Calculated properties

DFT-HSE06 predicts that a C_O center in melt-quenched amorphous O66.67Ge33.33 (remark: this method missed its lab check; a learned potential made the glass; only 3 of 6 sites gave a value) has a standard deviation of the vertical +1 → 0 trap level above the valence band edge, taken over sites of 0.36 eV. r2SCAN with spin–orbit coupling gives ScNiRhPt in Pmmm a Rh orbital magnetic moment (spin quantization axis along b) of 0.028 μ_B. DFT-r2SCAN gives GaAgPt2Sc4 in R-3m an EFG Vzz (Pt) of -0.51 ×10²¹ V/m² and an electric field gradient asymmetry η at the platinum nucleus of 0.00. r2SCAN+rVV10 with HSE06 band edges predicts that As on Se's site in La4N2Se3 in C2/c (site 8f at 0.12 0.13 0.54, in the growth that favours it most) has a defect formation energy with EF halfway between the VBM and CBM of 1.06 eV. r2SCAN with spin–orbit coupling gives PdCuRbSe5 in P21/m (remark: The undoped crystal's own electrons and holes change the coefficient by 10 μV/K or more up to 10¹⁸ per cm³ at 900 K, and the second set's often at heavier doping and lower temperature too. Those values hang on the gap, and on giving electrons and holes the same relaxation time. r2SCAN usually makes a gap too narrow) a Seebeck coefficient S (undoped, DOS scattering, 600 K) of -463 uV/K. DFT-r2SCAN gives LuV2O6 in P-1 a paramagnetic Curie–Weiss temperature of 9.6 K. r2SCAN+rVV10 with dielectric-dependent hybrid r2SCAN band edges gives F-43m CuBr(100) on I-42d ZnSnAs2(100), fit 3 (remark: not checked against measurements) a VBO (film relative to the substrate) of -0.50 eV and a CBO (film relative to the substrate) of 1.55 eV. r2SCAN with HSE06 band edges predicts that a Gd_Cu center in chalcopyrite copper aluminum disulfide (remark: 4f levels left out) has a trap depth Ec − Et (−/2−) of 0.01 eV. r2SCAN with spin–orbit coupling predicts that PtCo8Nb3 in P3m1 has a magnetocrystalline anisotropy constant of 0.39 MJ/m³, an anisotropy energy E_ani of 0.047 meV per magnetic atom, a magnetocrystalline anisotropy field μ₀H_A of 0.93 T, a magnetic hardness parameter √(K/(μ₀M_s²)) of 0.67 and an upper bound on (BH)_max of 219 kJ/m³. HSE06 with spin–orbit coupling gives electron transport in SrBa3Si2O8 in P-3m1 a Seebeck coefficient α for a doping density of 1e+18/cm³ at 900 K of -662 uV/K, a Seebeck coefficient α for a doping density of 1e+19/cm³ at 900 K of -467 uV/K, a Seebeck coefficient α for a doping density of 1e+20/cm³ at 900 K of -289 uV/K and a Seebeck coefficient α for a doping density of 1e+21/cm³ at 900 K of -147 uV/K. DFT-r2SCAN gives 193Ir Mössbauer spectroscopy of CuIrLaGe2 in I-4m2 a quadrupole splitting (QS) at the Ir site of -2.35 mm/s, an EFG Vzz (Ir) of -15.2 ×10²¹ V/m² and an electric field gradient asymmetry η at the iridium nucleus of 0.00. DFT-r2SCAN predicts that ReZnSr2O6 in I4/m has a spin-wave stiffness constant D of 384 meV Å² and an Aex of 1.2 pJ/m.